Relaxed structures from a DFT study of these cases:
- a Ga dangling bond (backed by three N) with added F near the interface of SiO2 on GaN(1-100)
- a Ga dangling bond (backed by three N) near the interface of SiO2 on GaN(1-100)

They can include metastable forms and reference structures, such as a clean host or a free molecule. Learned potentials proposed many of the starting structures, and made any amorphous part.

A periodic cell (FGa80H4N80O70Si35, net moment 1 μB), relaxed in r2SCAN:
270
Lattice="12.7344 0 0 0 10.3688 0 -0.7418 0.9081 25.2844" pbc="T T T"
N 10.889 4.716 0.369
Ga 10.905 2.746 0.556
Ga 1.412 2.81 0.635
N 1.405 4.764 0.608
N 4.592 4.858 0.585
Ga 7.724 8.034 0.631
Ga 10.931 7.953 0.596
Ga 1.398 8.062 0.571
N 10.851 9.906 0.615
N 1.474 10.048 0.559
N 7.702 4.62 0.65
Ga 4.605 2.902 0.766
Ga 4.566 8.083 0.756
N 4.634 10.035 0.786
Ga 7.732 2.714 0.915
N 7.699 10.002 0.865
Ga 12.526 0.255 1.447
Ga 12.484 5.441 1.397
N 12.518 2.204 1.528
Ga 9.323 5.374 1.483
Ga 2.987 5.494 1.526
N 9.327 7.324 1.55
N 12.547 7.392 1.537
Ga 2.998 0.302 1.649
N 2.99 2.249 1.638
Ga 6.173 5.441 1.629
N 2.937 7.435 1.613
Ga 9.344 0.23 1.686
N 9.408 2.171 1.693
N 6.164 7.387 1.657
Ga 6.153 0.282 1.811
N 6.115 2.222 1.812
N 12.507 4.808 3.281
N 12.53 9.987 3.333
Ga 12.516 2.843 3.364
N 3.009 4.82 3.357
N 9.32 4.786 3.356
Ga 2.982 8.044 3.423
Ga 9.307 7.988 3.369
Ga 12.531 8.029 3.362
Ga 9.362 2.836 3.487
Ga 2.984 2.866 3.46
N 6.155 4.817 3.474
Ga 6.159 8.014 3.499
N 9.345 9.944 3.491
N 2.98 9.998 3.46
Ga 6.151 2.866 3.59
N 6.151 9.963 3.588
Ga 1.393 5.433 4.213
Ga 10.915 5.425 4.235
Ga 1.359 0.278 4.31
Ga 10.965 0.26 4.32
N 1.362 2.217 4.326
N 1.384 7.392 4.322
N 10.922 7.381 4.283
Ga 7.77 0.243 4.44
Ga 4.544 0.263 4.445
N 4.537 2.218 4.445
N 7.779 2.202 4.436
N 10.967 2.202 4.367
Ga 7.765 5.434 4.377
Ga 4.549 5.453 4.389
N 4.541 7.403 4.413
N 7.765 7.383 4.404
N 1.431 4.758 6.04
Ga 10.714 8.129 6.023
N 10.888 4.77 6.095
Ga 1.592 8.132 6.067
Ga 1.382 2.797 6.175
Ga 10.934 2.795 6.207
N 4.542 4.818 6.237
N 7.768 4.806 6.228
N 1.388 10.022 6.176
N 10.932 10.014 6.184
Ga 7.764 2.85 6.264
Ga 4.554 2.864 6.266
Ga 4.564 8.022 6.268
Ga 7.733 8.017 6.254
N 4.546 9.974 6.266
N 7.76 9.969 6.268
F 12.511 7.62 6.612
Ga -0.199 5.346 6.773
N 2.954 2.209 7.147
Ga 2.967 0.264 7.178
Ga 9.347 0.264 7.17
N -0.208 2.203 7.161
N 6.162 2.208 7.16
N 9.358 2.212 7.183
Ga 2.908 5.434 7.158
Ga 6.157 5.426 7.154
Ga 9.369 5.423 7.165
N 2.926 7.395 7.215
N 6.148 7.38 7.177
N 9.383 7.383 7.159
Ga -0.203 10.564 7.175
Ga 6.151 10.619 7.165
N 0.082 6.007 8.42
Ga 2.952 2.826 8.986
Ga 6.167 2.84 8.998
Ga 9.359 2.831 9.038
Ga -0.219 2.858 9.006
N 2.953 4.783 8.989
N 6.167 4.793 8.996
N 9.352 4.786 9.009
Ga 6.147 8.024 9.025
Ga 9.386 8.026 9.019
N -0.194 9.803 8.976
N 2.955 9.975 9
N 6.149 9.973 8.987
N 9.363 9.978 8.993
Ga 2.948 8.034 9.113
Ga -0.147 7.791 9.285
N -0.252 4.823 9.359
N 1.359 2.156 9.883
N 4.566 2.185 9.875
Ga 4.563 5.439 9.894
Ga 7.756 5.409 9.946
N 7.769 7.363 9.875
Ga 4.553 10.594 9.925
Ga 7.743 10.624 9.89
Ga 10.974 10.567 9.924
N 7.748 2.212 9.956
N 10.953 2.186 9.964
Ga 1.469 5.476 10.043
N 4.563 7.39 9.995
Ga 1.363 10.537 9.961
Ga 10.826 5.411 10.117
N 10.88 7.355 10.084
N 1.509 7.414 10.294
Ga 1.384 2.86 11.675
Ga 4.554 2.851 11.676
N 4.557 4.81 11.702
Ga 7.775 8.025 11.676
N 4.529 9.952 11.741
N 7.723 9.971 11.687
Ga 7.716 2.836 11.819
Ga 10.942 2.833 11.827
N 1.396 4.813 11.844
N 7.784 4.78 11.809
N 1.38 9.952 11.812
N 10.951 9.96 11.762
N 10.872 4.774 11.937
Ga 4.573 8.018 11.877
Ga 10.939 8.015 11.879
Ga 1.447 8.035 12.157
N 2.967 2.229 12.553
Ga 9.317 10.583 12.619
N 6.095 2.138 12.717
N 9.326 2.141 12.666
N -0.156 2.153 12.656
Ga 3.006 5.407 12.749
Ga 6.146 5.377 12.672
N 6.251 7.332 12.65
N 9.297 7.421 12.728
Ga 6.133 10.543 12.677
Ga -0.205 10.556 12.745
Ga 2.969 10.625 12.746
Ga -0.209 5.361 12.827
Ga 9.308 5.435 12.889
N -0.247 7.32 12.985
N 3.121 7.371 13.191
H 9.341 2.421 13.65
Si 2.929 2.846 14.208
O 2.966 4.432 14.249
O 6.001 4.402 14.2
O 6.085 9.543 14.207
O 9.159 9.791 14.226
H 2.907 10.272 14.219
Si 0.054 2.757 14.292
Si 5.781 2.825 14.327
O -0.178 4.336 14.337
Si 6.37 7.972 14.299
Si 9.203 8.196 14.323
O -0.232 9.616 14.321
Si 12.139 8.078 14.579
O 9.379 5.009 14.654
O 1.531 2.291 14.817
O 4.314 2.309 14.844
O 5.225 7.079 15.01
Si 3.649 7.484 14.95
O 7.817 7.626 14.965
O 10.591 7.769 15.012
O 11.66 1.902 15.076
O 6.752 2.148 15.39
O 3.698 8.928 15.729
O 0.16 7.377 15.814
O 2.853 6.461 15.91
Si 9.324 4.685 16.222
Si 11.354 2.271 16.614
O 10.347 3.5 16.619
O 7.877 4.117 16.643
Si 7.259 2.654 16.834
O 8.228 1.425 17.16
O 0.016 2.72 17.277
O 9.636 5.869 17.271
Si 3.905 9.184 17.33
O 10.774 1.006 17.431
Si 0.1 7.608 17.428
Si 2.789 6.435 17.541
O 0.4 9.193 17.593
O 2.806 10.321 17.693
O 6.203 2.837 18.023
O 1.248 6.616 18.002
O 3.636 7.733 18.02
O 5.301 9.647 18.035
Si 9.353 1.046 18.21
O 3.426 5.112 18.214
O 11.477 7.322 18.238
Si 1.436 10.018 18.503
Si 10.126 6.537 18.648
Si 0.411 2.526 18.828
O 9.04 9.993 18.829
O 0.816 0.995 19.097
O 1.602 3.516 19.135
O 8.929 7.483 19.174
O 9.383 2.219 19.329
O 4.095 2.755 19.374
Si 3.087 4.008 19.362
Si 5.686 2.525 19.509
Si 5.631 9.835 19.639
O 1.812 9.027 19.696
O 11.915 2.944 19.766
O 6.02 1.008 19.915
O 10.449 5.574 19.933
Si 8.552 8.877 19.87
O 6.94 8.969 20.08
Si 10.567 2.377 20.426
O 4.312 9.511 20.544
O 6.346 3.452 20.671
O 3.158 4.613 20.849
O 3.244 7.182 20.847
Si 2.903 8.743 20.828
O 10.882 0.89 20.939
O 8.156 5.327 21.125
O 5.47 5.862 21.19
O 9.419 9.073 21.242
Si 9.752 5.059 21.309
O 10.051 3.473 21.488
Si 6.669 4.804 21.492
Si 3.87 5.879 21.504
O 12.062 8.971 21.758
Si 10.717 9.894 21.788
O 2.075 9.106 22.157
O 10.349 5.753 22.68
Si 0.587 9.273 22.77
O 6.673 4.678 23.117
O 3.475 5.817 23.083
O 0.333 10.867 23.076
O 10.551 10.428 23.301
O 2.645 0.913 23.802
O 5.44 11.101 23.843
O 8.222 11.06 23.785
O 8.263 6.604 23.896
Si 9.869 6.471 24.058
O 5.639 6.841 24.075
O 0.535 8.417 24.136
Si 1.107 1.299 24.215
Si 6.89 5.853 24.2
Si 9.754 1.051 24.254
O 10.102 2.615 24.328
O 0.79 2.861 24.318
Si 4.051 6.649 24.327
O 10.43 7.935 24.318
H 7.007 8.761 24.406
Si 6.871 1.193 24.506
Si 4.044 1.328 24.46
O 4.094 2.923 24.506
O 3.496 8.133 24.473
O 6.974 2.764 24.632
H 0.697 6.008 24.925

A periodic cell (FGa80H4N80O70Si35, charge +1), relaxed in r2SCAN:
270
Lattice="12.7344 0 0 0 10.3688 0 -0.7418 0.9081 25.2844" pbc="T T T"
N 10.902 4.7 0.406
Ga 10.913 2.729 0.573
N 4.583 4.841 0.62
Ga 10.943 7.936 0.633
Ga 1.403 8.044 0.592
N 10.862 9.888 0.636
N 1.476 10.033 0.588
Ga 1.416 2.795 0.662
N 7.72 4.61 0.688
N 1.405 4.748 0.655
Ga 7.746 8.016 0.675
Ga 4.609 2.885 0.779
Ga 4.563 8.062 0.789
N 4.637 10.014 0.814
Ga 7.739 2.698 0.924
N 7.709 9.983 0.892
Ga 12.489 5.425 1.447
Ga 12.531 0.238 1.467
Ga 9.345 5.36 1.525
N 12.522 2.188 1.556
Ga 6.179 5.426 1.64
Ga 2.978 5.481 1.575
N 9.352 7.308 1.612
N 12.558 7.374 1.582
Ga 9.356 0.209 1.706
Ga 3.003 0.283 1.669
N 2.997 2.235 1.662
N 9.413 2.153 1.71
N 2.929 7.421 1.662
N 6.171 7.37 1.678
Ga 6.16 0.267 1.824
N 6.122 2.206 1.824
N 12.513 4.793 3.341
Ga 12.519 2.832 3.385
N 2.979 4.821 3.424
N 9.354 4.776 3.41
Ga 9.346 7.965 3.438
Ga 12.541 8.005 3.407
N 12.54 9.965 3.359
Ga 9.369 2.824 3.494
Ga 2.991 2.867 3.47
N 6.161 4.801 3.488
Ga 2.962 8.021 3.478
Ga 6.168 8.002 3.51
N 9.36 9.921 3.517
N 2.985 9.978 3.483
Ga 6.159 2.852 3.595
N 6.161 9.951 3.604
Ga 10.975 0.222 4.343
Ga 1.371 0.27 4.312
N 1.372 2.204 4.325
Ga 1.359 5.422 4.334
Ga 10.953 5.412 4.33
Ga 7.78 0.227 4.447
Ga 4.552 0.252 4.45
N 7.786 2.187 4.447
N 10.968 2.168 4.375
Ga 4.558 5.446 4.392
Ga 7.774 5.421 4.383
N 1.364 7.387 4.419
N 4.55 7.391 4.421
N 7.771 7.365 4.419
N 10.962 7.366 4.383
N 4.544 2.208 4.455
Ga 1.451 2.739 6.162
Ga 10.872 2.744 6.192
N 1.41 4.69 6.151
N 10.9 4.726 6.174
N 4.559 4.81 6.238
N 7.766 4.79 6.232
Ga 10.869 8.07 6.169
Ga 1.485 8.176 6.168
N 10.961 10.016 6.221
N 1.406 10.102 6.19
Ga 7.76 2.836 6.268
Ga 4.576 2.858 6.268
Ga 4.565 8.018 6.261
Ga 7.752 8.005 6.254
N 4.563 9.967 6.271
N 7.769 9.956 6.275
Ga 12.516 4.726 7.148
Ga 2.938 5.439 7.128
Ga -0.189 0.284 7.171
Ga 2.998 0.264 7.184
N 2.993 2.2 7.168
N 6.17 2.199 7.169
N 9.337 2.181 7.203
N -0.21 2.27 7.16
Ga 6.166 5.43 7.156
Ga 9.357 5.416 7.159
N 2.938 7.404 7.186
N 6.153 7.379 7.175
N 9.378 7.371 7.157
N -0.186 7.961 7.205
Ga 6.163 10.61 7.166
Ga 9.35 10.603 7.179
F 0.193 6.543 7.617
Ga 6.167 2.845 9.002
Ga 9.332 2.846 9.041
Ga 2.973 2.864 8.982
N 2.94 4.822 8.968
N 6.169 4.798 8.995
N 9.359 4.796 9.001
Ga 6.145 8.021 9.016
Ga 9.376 8.013 8.998
N 2.962 9.971 9
N 6.149 9.97 8.989
N 9.355 9.964 9.002
Ga -0.227 2.713 9.095
N -0.228 4.646 9.07
Ga 2.953 8.027 9.063
N -0.201 10.121 9.052
Ga -0.178 8.214 9.231
N 1.416 2.18 9.904
N 4.568 2.193 9.874
Ga 4.556 5.448 9.882
Ga 7.766 5.41 9.948
Ga 1.349 5.456 9.919
N 7.771 7.362 9.866
Ga 4.56 10.6 9.924
Ga 7.734 10.626 9.893
N 7.739 2.214 9.963
N 10.888 2.196 9.995
Ga 10.942 5.4 9.963
N 4.546 7.397 9.982
N 10.978 7.375 9.952
Ga 1.431 10.613 9.995
Ga 10.902 10.632 9.968
N 1.385 7.42 10.093
Ga 4.555 2.849 11.68
Ga 1.39 2.89 11.677
N 1.362 4.85 11.733
N 4.559 4.807 11.682
Ga 7.773 8.037 11.658
N 4.532 9.963 11.739
N 7.725 9.982 11.688
Ga 7.71 2.835 11.832
Ga 10.93 2.863 11.831
N 7.786 4.776 11.801
N 10.905 4.809 11.82
Ga 10.952 7.995 11.811
N 1.393 9.932 11.796
N 10.944 9.944 11.76
Ga 4.574 8.029 11.859
Ga 1.425 8.015 12.068
N 2.959 2.231 12.545
N -0.16 2.152 12.628
N 6.249 7.335 12.615
Ga 9.319 10.585 12.632
N 6.088 2.141 12.73
N 9.328 2.15 12.679
Ga 2.989 5.419 12.671
Ga 6.146 5.381 12.661
N 9.315 7.419 12.665
Ga 6.135 10.548 12.685
Ga -0.202 10.55 12.726
Ga -0.214 5.374 12.779
Ga 9.334 5.439 12.83
Ga 2.972 10.621 12.755
N -0.242 7.324 12.93
N 3.1 7.372 13.123
H 9.339 2.424 13.664
Si 2.902 2.869 14.191
O 5.996 4.411 14.188
O 2.885 4.456 14.17
O 6.093 9.532 14.201
O 9.151 9.77 14.22
H 2.908 10.282 14.229
Si 0.039 2.759 14.27
Si 5.765 2.839 14.341
O -0.19 4.34 14.273
Si 6.369 7.959 14.27
Si 9.212 8.174 14.281
O -0.221 9.613 14.295
Si 12.151 8.074 14.545
O 9.463 5.016 14.595
O 1.514 2.3 14.8
O 4.282 2.362 14.845
Si 3.633 7.476 14.916
O 7.824 7.584 14.903
O 5.208 7.064 14.95
O 10.603 7.748 14.957
O 11.65 1.911 15.059
O 6.696 2.14 15.421
O 3.695 8.914 15.7
O 0.167 7.37 15.776
O 2.848 6.444 15.87
Si 9.361 4.698 16.173
O 7.901 4.123 16.526
Si 11.368 2.277 16.609
O 10.383 3.525 16.606
Si 7.281 2.68 16.827
O 8.26 1.456 17.133
O 9.625 5.875 17.244
O 0.041 2.708 17.261
Si 3.903 9.168 17.309
O 10.785 1.015 17.425
Si 0.102 7.589 17.399
Si 2.789 6.414 17.507
O 0.407 9.17 17.573
O 2.802 10.301 17.671
O 1.247 6.589 17.962
O 3.635 7.712 17.985
O 5.299 9.632 18.013
O 6.295 2.917 18.064
Si 9.362 1.057 18.202
O 3.427 5.094 18.179
O 11.479 7.301 18.204
Si 1.439 9.994 18.492
Si 10.122 6.534 18.629
Si 0.43 2.506 18.817
O 9.031 10.004 18.81
O 0.812 0.969 19.084
O 1.636 3.475 19.131
O 8.934 7.492 19.15
O 9.397 2.222 19.329
Si 3.109 4.006 19.349
O 4.143 2.776 19.364
Si 5.73 2.542 19.521
Si 5.635 9.838 19.616
O 11.932 2.936 19.748
O 1.823 9.002 19.684
O 6.048 1.008 19.871
O 10.443 5.583 19.927
Si 8.553 8.883 19.852
O 6.94 8.966 20.064
Si 10.586 2.381 20.422
O 4.311 9.537 20.524
O 6.369 3.429 20.726
O 3.164 4.634 20.828
Si 2.912 8.753 20.828
O 3.284 7.201 20.878
O 10.895 0.896 20.951
O 8.168 5.326 21.153
O 5.487 5.846 21.22
O 9.426 9.078 21.223
Si 9.767 5.065 21.315
O 10.082 3.481 21.487
Si 6.688 4.794 21.527
Si 3.886 5.878 21.515
O 12.066 8.968 21.77
Si 10.721 9.893 21.786
O 2.075 9.121 22.153
O 10.356 5.753 22.699
Si 0.591 9.271 22.781
O 3.49 5.801 23.099
O 0.328 10.861 23.103
O 6.693 4.679 23.156
O 10.547 10.409 23.306
O 2.645 0.89 23.833
O 8.227 11.038 23.812
O 8.278 6.606 23.94
O 5.444 11.069 23.875
Si 9.885 6.462 24.083
O 5.64 6.832 24.131
Si 1.109 1.285 24.239
Si 6.903 5.855 24.235
O 0.549 8.415 24.152
Si 9.761 1.03 24.268
O 0.797 2.848 24.349
O 10.11 2.595 24.351
Si 4.047 6.631 24.352
O 10.454 7.919 24.361
Si 6.876 1.169 24.528
Si 4.047 1.303 24.482
O 4.098 2.899 24.527
O 3.48 8.109 24.512
H 7.062 8.729 24.454
O 6.972 2.742 24.648
H 0.695 5.998 24.974

A periodic cell (FGa80H4N80O70Si35, charge +3, net moment 2 μB), relaxed in r2SCAN:
270
Lattice="12.7344 0 0 0 10.3688 0 -0.7418 0.9081 25.2844" pbc="T T T"
N 10.901 4.711 0.388
Ga 10.915 2.743 0.552
Ga 1.42 2.808 0.63
N 1.41 4.762 0.619
N 4.596 4.849 0.593
Ga 7.741 8.032 0.633
Ga 10.945 7.954 0.587
Ga 1.407 8.059 0.561
N 10.864 9.903 0.621
N 1.477 10.043 0.571
N 7.718 4.619 0.664
Ga 4.612 2.897 0.756
Ga 4.572 8.079 0.75
N 4.638 10.027 0.798
Ga 7.741 2.712 0.904
N 7.711 9.996 0.875
Ga 12.533 0.257 1.43
Ga 12.488 5.443 1.387
N 12.527 2.205 1.543
Ga 9.338 5.373 1.475
Ga 2.996 5.494 1.512
Ga 3.002 0.299 1.639
N 2.995 2.246 1.648
Ga 6.186 5.439 1.606
N 9.349 7.321 1.573
N 2.937 7.433 1.632
N 12.557 7.39 1.555
Ga 9.357 0.227 1.675
N 9.418 2.168 1.702
N 6.174 7.384 1.658
Ga 6.162 0.281 1.798
N 6.125 2.218 1.81
N 12.52 4.81 3.307
N 12.537 9.997 3.349
Ga 12.524 2.844 3.361
N 3.015 4.824 3.369
N 9.343 4.789 3.378
Ga 9.326 7.993 3.373
Ga 12.54 8.043 3.355
Ga 2.986 8.052 3.422
Ga 9.37 2.837 3.479
Ga 2.995 2.869 3.451
N 6.172 4.82 3.47
Ga 6.172 8.019 3.479
N 9.361 9.945 3.503
N 2.98 10.002 3.474
Ga 6.163 2.869 3.572
N 6.161 9.965 3.591
Ga 1.406 5.442 4.198
Ga 10.933 5.429 4.239
Ga 1.364 0.288 4.301
Ga 10.972 0.267 4.315
N 10.959 7.38 4.329
Ga 7.777 0.248 4.424
Ga 4.556 0.271 4.426
N 1.369 2.231 4.351
N 4.548 2.223 4.443
N 7.788 2.206 4.439
N 10.975 2.213 4.392
Ga 7.777 5.44 4.358
Ga 4.572 5.461 4.356
N 1.37 7.396 4.359
N 4.549 7.409 4.412
N 7.779 7.387 4.407
Ga 10.723 8.12 6.04
N 1.461 4.805 6.074
Ga 1.609 8.135 6.07
Ga 1.396 2.815 6.179
Ga 10.935 2.814 6.213
Ga 4.575 2.868 6.246
N 4.583 4.823 6.214
N 7.784 4.809 6.22
N 10.93 4.813 6.157
Ga 4.592 8.044 6.24
Ga 7.733 8.032 6.233
N 1.386 10.011 6.193
N 10.947 9.993 6.203
Ga 7.768 2.852 6.25
N 4.552 9.99 6.263
N 7.769 9.98 6.267
Ga -0.151 5.368 6.775
F -0.199 7.431 6.949
N 2.962 2.236 7.144
Ga 6.183 5.44 7.138
Ga 3.001 5.452 7.117
Ga -0.2 10.568 7.142
Ga 2.981 0.291 7.161
Ga 6.159 0.264 7.156
Ga 9.346 0.272 7.165
N -0.206 2.188 7.153
N 6.17 2.219 7.161
N 9.366 2.223 7.19
Ga 9.351 5.434 7.161
N 2.945 7.409 7.207
N 6.158 7.394 7.176
N 9.385 7.387 7.161
N 0.169 5.373 8.673
Ga 12.454 2.569 9.03
Ga 9.315 2.833 9.041
Ga 2.969 2.854 8.973
Ga 6.161 2.851 8.994
N 3.016 4.82 8.956
N 6.171 4.805 8.979
N 9.294 4.797 9.008
Ga 6.157 8.046 9.016
Ga 9.355 8.044 8.995
N -0.206 9.955 9.015
N 2.967 10.022 8.988
N 6.145 9.99 8.982
N 9.339 9.977 8.989
Ga 3.013 8.102 9.06
N 12.144 4.526 9.244
Ga -0.148 8.104 9.46
N 1.373 2.186 9.877
N 4.559 2.214 9.875
Ga 4.612 5.466 9.894
N 7.773 7.374 9.877
Ga 4.569 10.628 9.931
Ga 7.722 10.64 9.902
N 10.869 2.145 10.001
N 7.725 2.223 9.967
Ga 7.71 5.423 9.968
Ga 1.648 5.604 10.024
N 4.565 7.416 9.986
N 10.937 7.364 10.011
Ga 1.423 10.592 9.991
Ga 10.885 10.576 9.972
Ga 10.656 5.452 10.166
N 1.499 7.502 10.181
Ga 1.362 2.892 11.668
Ga 4.543 2.869 11.687
N 4.542 4.831 11.691
N 1.344 4.862 11.719
Ga 7.76 8.048 11.681
N 4.52 9.98 11.738
N 7.713 9.99 11.692
Ga 7.689 2.845 11.843
N 7.761 4.79 11.817
N 10.934 9.949 11.778
N 1.373 9.968 11.808
Ga 10.91 2.84 11.852
N 10.845 4.793 11.921
Ga 10.927 8.017 11.904
Ga 4.574 8.05 11.88
Ga 1.451 8.076 12.205
N 2.938 2.254 12.534
N -0.175 2.171 12.631
N 6.238 7.348 12.632
N 6.069 2.155 12.728
N 9.303 2.154 12.687
Ga 2.989 5.436 12.717
Ga 6.124 5.398 12.693
N 9.29 7.42 12.705
Ga 6.123 10.565 12.698
Ga 9.293 10.596 12.65
Ga -0.229 5.389 12.804
Ga -0.217 10.578 12.756
Ga 2.971 10.654 12.762
Ga 9.268 5.441 12.927
N -0.245 7.335 12.959
N 3.097 7.389 13.153
H 9.319 2.43 13.673
Si 2.882 2.87 14.198
O 5.969 4.419 14.202
O 2.848 4.457 14.188
O 6.078 9.547 14.205
O 9.141 9.786 14.236
H 2.903 10.276 14.226
Si 0.025 2.767 14.289
O -0.173 4.353 14.28
Si 6.355 7.977 14.296
Si 9.193 8.193 14.327
O -0.212 9.614 14.304
Si 5.753 2.844 14.354
Si 12.144 8.084 14.595
O 9.424 5 14.654
O 1.497 2.282 14.791
O 4.266 2.358 14.833
O 7.806 7.602 14.934
O 11.618 1.919 15.044
O 5.201 7.066 14.962
Si 3.631 7.491 14.97
O 10.592 7.763 14.979
O 6.697 2.137 15.407
O 3.7 8.936 15.719
O 0.163 7.368 15.805
O 2.84 6.447 15.894
Si 9.336 4.673 16.237
Si 11.349 2.248 16.616
O 10.373 3.503 16.629
O 7.88 4.093 16.581
Si 7.262 2.639 16.843
O 8.242 1.411 17.12
O 0.036 2.664 17.24
O 9.617 5.868 17.27
Si 3.9 9.184 17.34
O 10.764 0.975 17.404
Si 0.098 7.594 17.438
Si 2.786 6.416 17.541
O 0.4 9.177 17.581
O 2.792 10.312 17.685
O 1.244 6.592 17.99
O 3.633 7.72 17.995
O 5.298 9.641 18.033
O 6.248 2.849 18.054
Si 9.345 1.018 18.196
O 3.431 5.094 18.195
O 11.467 7.306 18.22
Si 1.428 10.002 18.508
Si 10.118 6.526 18.656
Si 0.417 2.505 18.808
O 9.02 9.968 18.807
O 0.805 0.975 19.104
O 1.611 3.493 19.102
O 8.923 7.467 19.183
O 9.381 2.192 19.312
Si 3.093 3.989 19.35
O 4.111 2.746 19.363
Si 5.698 2.515 19.528
Si 5.63 9.825 19.643
O 11.903 2.937 19.714
O 1.808 9 19.689
O 6.029 0.994 19.916
O 10.452 5.562 19.933
Si 8.541 8.865 19.869
O 6.932 8.95 20.084
Si 10.571 2.364 20.403
O 4.304 9.506 20.538
O 6.348 3.43 20.706
O 3.157 4.602 20.835
Si 2.901 8.73 20.826
O 10.899 0.884 20.935
O 3.248 7.172 20.852
O 8.162 5.313 21.142
O 5.476 5.849 21.2
O 9.416 9.075 21.237
Si 9.758 5.039 21.306
O 10.062 3.454 21.476
Si 6.675 4.793 21.502
Si 3.874 5.863 21.494
O 12.06 8.955 21.761
Si 10.72 9.888 21.774
O 2.075 9.097 22.158
O 10.351 5.729 22.691
Si 0.586 9.257 22.765
O 6.681 4.687 23.137
O 3.491 5.798 23.084
O 0.329 10.849 23.089
O 10.556 10.413 23.299
O 2.647 0.896 23.816
O 8.233 11.05 23.797
O 8.277 6.621 23.931
O 5.447 11.08 23.86
Si 9.884 6.465 24.052
O 5.645 6.854 24.116
O 0.54 8.402 24.142
Si 9.767 1.045 24.241
Si 1.11 1.289 24.208
Si 6.901 5.864 24.203
O 10.119 2.608 24.339
O 0.794 2.851 24.328
Si 4.053 6.64 24.319
O 10.466 7.916 24.337
H 7.052 8.752 24.413
Si 6.88 1.184 24.503
Si 4.05 1.316 24.456
O 4.1 2.91 24.511
O 3.475 8.114 24.491
O 6.982 2.755 24.634
H 0.699 6.007 24.934
